First-principles data

Zr3O (space group P6322) by DFT-LDA → density of states within about 0.2 eV of the Fermi energy 0.689 states/eV per atom
trigonal PtBi2 (space group P31m, #157), (0001) plane strained biaxially by +2.4% by DFT (PBE) → density of states within about 0.2 eV of the Fermi energy 0.500 states/eV per atom, average in-plane stress (σxx + σyy)/2 (tensile > 0) 1.843 GPa